We ran DFT-PBEsol on KCd2InSe4 [I-42m] (+2% biaxial strain in the (001) plane) (remark: doubtful: it relaxed to a cell whose proportions differ from the given one's by over 8%) and found that its calculated smallest direct gap is 0.603 eV.
We ran DFT-PBEsol on double perovskite Ba2ScTaO6 [Fm-3m] and found that its static permittivity is 43.2.
When Cl1 F3 H2 Na2 [Pm, monoclinic] (+4.5% biaxial strain parallel to (001)) is calculated with DFT-r2SCAN, the volume is 14.7 Å³ per atom.
We ran DFT-PBEsol on Al3 C1 La2 [Imm2, orthorhombic] and found that its volume is 20.8 Å³ per atom.
We ran MS-PBEl on B2 Ga1 P3 [Imm2, orthorhombic] and found that its mean electron mass is 0.32 electron masses.
When Ga1 V1 [Cmmm, orthorhombic] is calculated with LAK, the density of states within about 0.2 eV of the Fermi level is 0.680 states/eV per atom and the mean Fermi velocity is 4.095 10⁵ m/s.
We ran r2SCAN+SOC on Mg2 Pd3 Sc1 [P4/mmm, tetragonal] (uniaxial strain ∥ [110]: -1.5%) and found that its density of states within about 0.2 eV of the Fermi level is 0.435 states/eV per atom and its uniaxial stress, positive in tension is -1.356 GPa.
When Ba3OS2 [P-3m1] is calculated with DFT-PBEsol, the lowest optical phonon at the zone centre (negative if imaginary) is 53.96 cm⁻¹, the mean electronic relative permittivity is 4.990, the long-wavelength refractive index (mean over directions) is 2.234 and the birefringence (extraordinary less ordinary index) is 0.013.
When Ga1 Na1 O2 [R-3m, rhombohedral] ((0001) plane strained biaxially by +3%, remaining dimensions unchanged) is calculated with DFT-HSE06 (remark: without LO-TO splitting), the top optical phonon is 552 cm⁻¹.
When Mo1 Pt1 W2 [P4/mmm, tetragonal] is calculated with DFT-HSE06, the density of states within about 0.2 eV of the Fermi level is 0.566 states/eV per atom and the mean Fermi velocity is 7.680 10⁵ m/s.
We ran DFT-r2SCAN on Cd1 Mg3 S3 Se1 [R3m, rhombohedral] (remark: without LO-TO splitting) and found that its top optical phonon is 383 cm⁻¹.
When Ag1 In1 O8 Se2 [C2/m, monoclinic] is calculated with TASK (remark: doubtful), the hole mass (harmonic mean over directions) is 4.804 m_e.
When Mg3 S4 Zn1 [R-3m, rhombohedral] is calculated with HISS+SOC, the calculated band gap is 3.32 eV.
When Ni1 Pt1 Ta1 Zn1 [I-4m2, tetragonal] is calculated with PBEsol+DMFT, the largest lasting moment of a d shell in the paramagnet is 0.063 μB, the largest instantaneous moment of a d shell is 1.019 μB and the mass enhancement of the quasiparticles is 1.106.
We ran DFT-HSE06 on Zn4SnGe3N8 [P1] and found that its mean distance from Sn to its 4 nearest neighbours is 2.036 Å.
We ran DFT-PBEsol on Rh2CdIn3 [Fmmm] (remark: without LO-TO splitting) and found that its top optical phonon is 238 cm⁻¹.
When Ga2 Hf1 Pd1 [P4/mmm, tetragonal] is calculated with DFT-HSE06, the density of states within about 0.2 eV of the Fermi level is 0.345 states/eV per atom, the mean Fermi velocity is 7.951 10⁵ m/s, the shear modulus (Hill average) is 56.74 GPa, the Young's modulus (Hill average) is 148.9 GPa, the elastic constant C11 is 188.5 GPa and the elastic constant C12 is 114.8 GPa.
When Ti2RhAl3 [P3m1] is calculated with DFT-r2SCAN, the density of states within about 0.2 eV of the Fermi level is 0.572 states/eV per atom.
We ran AM05 on Ir1 Li1 Sn1 Ti1 [F-43m, cubic] (cell parameters taken from LiHfIrSn) (remark: without LO-TO splitting) and found that its top optical phonon is 379 cm⁻¹.
When Cd1 Hg1 Te2 [R3m, rhombohedral] is calculated with DFT-r2SCAN (remark: doubtful: the gap is so narrow that the bands may be crossed or inverted), the calculated band gap is 0.13 eV.
When Al3 As5 In3 Sb1 [Cm, monoclinic] is calculated with DFT-PBEsol, the hole mass (harmonic mean over directions) is 0.096 m_e.
We ran DFT-r2SCAN on Cd2 Mg2 S1 Se3 [P3m1, trigonal] (+2% biaxial strain parallel to (11-20)) and found that its static permittivity is 8.2.
When In1 O4 P1 [I4₁/amd, tetragonal] is calculated with DFT-r2SCAN, the hole mass (harmonic mean over directions) is 4.296 m_e, the shear modulus (Hill average) is 68.33 GPa, the Young's modulus (Hill average) is 179.8 GPa, the elastic constant C11 is 262.6 GPa, the elastic constant C12 is 43.87 GPa and the elastic constant C13 is 133.8 GPa.
We ran PET-OMAD-S (machine-learned potential) on La1 Ru1 [Pm-3m, cubic] and found that its energy of formation is -0.08 eV per atom.